First-principles data

With DFT-r2SCAN, we obtain for oxygen vacancy near the a-La2O3/a-SiO2 interface (0.5 Å into the amorphous La2O3 from interface 1, at a site bonded to 2 La + 1 Si) (remark: one site in one model; shallow levels aren't counted; a nearby site is lower; a lower state of another sort isn't counted; a lower structure may be missing) a stable charge with the Fermi level at the VBM of amorphous La2O3 of 2 e and a stable charge with the Fermi level at the CBM of amorphous La2O3 of 0.00 e.

With TASK, we obtain for oxygen vacancy near the a-La2O3/a-HfO2 interface (2.2 Å into the amorphous HfO2 from interface 2, at a site bonded to 4 Hf) (remark: one site in one model; shallow levels aren't counted; the defect moves or rebonds away from this site; a lower structure may be missing) a stable charge with the Fermi level at the VBM of amorphous La2O3 of 2 e and a stable charge with the Fermi level at the CBM of amorphous La2O3 of -2 e.